Formula  Symmetry  Method  Bulk modulus [GPa]
In5ZnRh4La2  Cmmm  DFT (PBEsol)  109